Calculated properties

r2SCAN predicts that Mo self-diffusion along the Σ17 (530)[001] symmetric tilt grain boundary in bcc Mo (remark: this method missed its lab check; may depend on the cell's width) has a migration barrier of the Mo self-interstitial (along [3-50]) of 1.33 eV.

r2SCAN+rVV10 gives one HF molecule in fluorine-doped silicate glass (SiOF) with 7 at% F (Si36F8O68 supercell) (at rest in the lowest-energy site of one cell, centered 2.65 Å from the nearest atom of the pristine glass, shortest contact H–O 1.71 Å) (remark: the glass is a bond-switching model) a Bader charge of the molecule of -0.04 e, a bond length in the molecule of 0.950 Å, a largest displacement of an atom of the glass of 0.07 Å and a strain energy of the glass of 0.06 eV.

RPBE-D3//r2SCAN+rVV10 gives NF3 adsorbed on hydroxylated monoclinic HfO2(-111), with 2.3 terminal OH, 2.3 bridging OH and 2.3 H2O per nm² (coverage 0.76 per nm², reacted: split into NOF (with O from the surface, unbound) and 2 × F (on Hf), 2 F-N bonds opened) (remark: not checked against measurements; other products may be lower) a reactive adsorption energy from the gas (negative if exothermic) of -4.62 eV.

r2SCAN on r2SCAN+rVV10 geometries predicts that one Kr atom in amorphous ZrO2 network (at the migration bottleneck of one glass model, inside a ring with 5 Zr and 5 O members, centred 1.68 Å from the nearest atom before gas insertion, tightest contact 2.55 Å from guest Kr to host O) (remark: not checked against measurements; a learned potential made the glass; bonds of the glass change; a lower path may be missing) has a barrier to permeation (highest point of the easiest path through the glass, relative to the free gas) of 6.95 eV and a barrier to diffusion (highest point of the easiest path through the glass, relative to the lowest site) of 4.05 eV.

HSE06 gives Zn at the Si position (Zn_Si) in alpha-quartz silica in P3221, no. 154 (global-minimum configuration found for each charge state) (remark: depends on the cell's size; not checked against measurements) a pressure coefficient of the transition level's height above the valence band (0/-1) of -104 meV/GPa and a pressure coefficient of the transition level's depth below the conduction band (0/-1) of 209 meV/GPa.

r2SCAN-D4//ωB97X-D3(BJ) predicts that the gas-phase dissociative ionization e⁻ + TaCl3I → TaCl3 + I⁺ + 2 e⁻ (remark: not checked against measurements; includes a large, rough spin-orbit shift; a ground state's spin is unsure) has a thermochemical threshold energy at 0 K of 13.38 eV.

PBE0-D3(BJ)//ωB97X-D3(BJ) predicts that loss of neutral Ir(O2CH)2 on electron ionization of gaseous Ir(O2CH)3 to leave a rearranged O2CH⁺ cation and 2 free electrons (remark: not checked against measurements) has a thermochemical threshold energy at 0 K of 10.92 eV.

r2SCAN+rVV10 predicts that a Cl atom (bonded to Si of the surface) of reacted BCl3 (split into BCl2 (on Si) and Cl (on Si)) on bare Si(100), with buckled dimers (p(2×2)) (coverage 0.85 per nm²) (remark: other products may be lower) has a bond length Cl-Si (to the surface) of 2.08 Å and a height above the adsorbate-free surface's top heavy atom of 1.6 Å.

PBE0-D3(BJ)/SMD//B3LYP-D4 gives the aqueous cleavage of the Si-O bond of Si(OSiH3)(OH)2-OSiH3 (a cluster model of SiO2) by water (helped by H3PO4) (3 further explicit waters, etchant at 1 mol/L, associative path) (remark: this method missed its lab check) a Gibbs energy of the reactant complex relative to the separated reactants (25 °C) of 14.4 kJ/mol, a Gibbs energy of the first transition state relative to the separated reactants (Si-O forms and H transfer, 25 °C) of 66.2 kJ/mol, a Gibbs energy of the first intermediate relative to the separated reactants (adduct, 25 °C) of 57.2 kJ/mol, a Gibbs energy of the second intermediate relative to the separated reactants (adduct, 25 °C) of 80.5 kJ/mol and a Gibbs energy of the product complex relative to the separated reactants (25 °C) of 27.1 kJ/mol.

rev-vdW-DF2 gives the reaction (CH3)3CNH2* → CH3C(CH2)(CH3)NH2* + H* on Ir(111) (remark: this method missed its lab check) an activation barrier from the adsorbed reactant of 0.63 eV and an energy of the transition state relative to the gas-phase reactant of -0.94 eV.

r2SCAN predicts that Mo at the Ga position (Mo_Ga) in zinc-blende gallium phosphide (remark: the spin is unsure) has a unpaired electrons (charge +1) of 2, a unpaired electrons (charge 0) of 1, a unpaired electrons (charge -1) of 0.0, a local moment on the Mo atom (charge +1, in its PAW sphere) of 1.59 μB and a local moment on the Mo atom (charge 0, in its PAW sphere) of 0.79 μB.

detailed balance with unit sticking on RPBE//rev-vdW-DF2 predicts that Al(acac)I2 fragment (acac = acetylacetonate) on the Al/Rh-terminated RhAl(110) surface (acac: acetylacetonate) (remark: the same calculation in rev-vdW-DF2 missed its lab check on binding energies; an adsorbate has partly split; some starts fell apart, so it may be short-lived) has a log10 of the desorption rate constant in s⁻¹ (200 °C) of 3.1, a log10 of the desorption rate constant in s⁻¹ (300 °C) of 5.7 and a log10 of the desorption rate constant in s⁻¹ (400 °C) of 7.4.